First-principles data

At the optB88-vdW//r2SCAN+rVV10 level, trihydrido(trimethylamine)aluminium adsorbed on methylated amorphous SiO2 (a model of SiOCH), with 2.8 Si-CH3 and 1.4 OH per nm² (1.45 nm² cell) (remark: not checked against measurements; one patch of a glass that a learned potential made; the slab may have a lower form) shows a molecular adsorption energy (negative if bound) of -0.95 eV.

At the r2SCAN+rVV10//rev-vdW-DF2 level, the reaction Si3H8* + Cl* → SiH3SiH2SiH2* + HCl* on Si-terminated C54-TiSi2(111) precovered with 10.3 Cl per nm² (in-plane cell area 1.36 nm²) (remark: the same calculation in rev-vdW-DF2 missed its lab check on clean surfaces' barriers; the layer has a lower arrangement that the search missed; the barrier may be too high, as the path starts above the reactants' lowest state; the surface itself rearranges; may include a further rebuilding of the surface; it binds differently on the clean surface) shows an energy of the transition state less that on the clean surface, both relative to the gas of 2.82 eV.

At the DFT-r2SCAN level, an In atom (bonded to 4 O; 3.39 Å from the defect) at an O vacancy (charge 0; the missing O was bonded to 1 In, 1 Ga and 1 Zn; nearest metals Zn at 2.2 Å, In at 2.2 Å, Ga at 2.6 Å, Zn at 3.2 Å and Zn at 3.3 Å) in a-InGaZnO$_4$ (low density, 5.53 g/cc) (remark: such values missed their lab check, which had only other elements; a learned potential made the glass; it may ionize in a larger cell; the sign means little, as η is near 1) shows a quadrupole coupling C_Q of ¹¹⁵In of 283 MHz and a field-gradient asymmetry η of 1.

According to optB88-vdW//rev-vdW-DF2, the reaction Co(CH3CH(CH2)CH3)Cl* → Co(CH3C(CH2)CH3)Cl* + H* on Al/Co-terminated CoAl(110) (remark: the same calculation in rev-vdW-DF2 missed its lab check; the program warned about an electronic state; the barrier may be too low, as DFT didn't follow the whole path; the saddle is mainly another motion than the bond's breaking) has an activation barrier from the adsorbed reactant of 0.27 eV.

According to PBE0-D3(BJ), the gas-phase reaction MoCl5(CO) → MoCl5 + CO has a Mo-C distance to the leaving ligand in the reactant of 2.254 Å, a total Wiberg-Mayer bond order to the leaving ligand of 0.41, a relaxed force constant of the bond that breaks of 89 N/m, a Bader charge on the leaving ligand in the reactant of 0.04 e and an electronic dissociation energy to unrelaxed fragments of 65 kJ/mol.

At the rev-vdW-DF2 level, S substituting for one Ta atom at a depth of 4.2 Å in Si-terminated TaSi$_2$(10$\bar{1}$2) (structural relaxation displaces sulfur from the site) shows a height of S above the clean surface's top atoms of -3.25 Å, a displacement of S from the lattice site of 1.05 Å, a distance from S to the nearest Si of 2.22 Å, a distance from S to the nearest Ta of 2.62 Å, a Bader charge of S of -1.19 e and a largest displacement of a host atom of 0.61 Å.

At the r2SCAN with HSE06 band edges level, a Ce-on-Ge substitution in zincblende GeSi (remark: not checked against measurements) shows a highest stable charge of 1 e and a lowest stable charge of -1 e.

At the BEEF-vdW on rescaled rev-vdW-DF2 geometries level, Mg_Ti in γ-TiAl(110) (Al termination, site depth 4.2 Å) (Miller indices in the 4-atom cell setting) (remark: the same calculation in rev-vdW-DF2 missed its lab check on pure metals) shows a substitution energy (Mg taken from solid Mg, Ti returned to solid Ti) of 0.84 eV.

According to DFT-r2SCAN, a Ge-on-Zn substitution in O1 Zn1 (charge +2, atom: Zn with 4 O at 1.93 to 2.11 Å, 3.3 Å from the defect) has a Bader charge of Zn (ground state) of 1.28 e and a change in the Bader charge of Zn (from the perfect crystal) of 0.01 e.

At the DFT-r2SCAN level, the P6₃mc phase of GaN with 1.39% of its nitrogen atoms replaced by selenium (6.1×10²⁰ cm⁻³) (neutral dopants in a periodic supercell, undoped r2SCAN lattice parameters, without SOC) (remark: not checked against measurements) shows a Fermi level above the conduction band edge of 0.961 eV.

According to r2SCAN+rVV10, a Pca2_1 ZrO$_2$(001) ferroelectric capacitor with NiAl(110) top and bottom electrodes in short circuit (8 cation planes thick, CsCl-type NiAl strained to fit the film, abrupt single-domain model, polarization counted from cubic fluorite, at the interface that the polarization points away from) (remark: not checked against measurements; the electrode is strained by up to 7.8%; an electrode reconstructed) has an areal density of contacts from the film's O to the electrode's Al of 7.5 per nm², a shortest length of contacts from the film's O to the electrode's Al of 1.77 Å, a mean length of contacts from the film's O to the electrode's Al of 1.80 Å, an areal density of contacts from the film's Zr to the electrode's Al of 12.5 per nm², a shortest length of contacts from the film's Zr to the electrode's Al of 3.26 Å and a mean length of contacts from the film's Zr to the electrode's Al of 3.40 Å.

At the r2SCAN-D4/SMD//B3LYP-D4 level, the aqueous wet-etch step in which HF breaks the Si-Cl bond of SiH(SiH$_3$)$_2$-Cl (a cluster model for silicon previously etched with a halogen) (with 3 extra explicit water molecules and 1 M etchant, via an associative route) (remark: this method missed its lab check; the change with temperature is unreliable) shows a log10 of the Eyring rate per bond in s⁻¹ (80 °C, 1 mol/L of etchant) of 6.7.